lithium niobate-type MgTiO₃ was studied in PBE, where its calculated band gap equals 3.41 eV. Experiment gives MgTiO3 (geikielite, R-3) a band gap of 3.7 eV.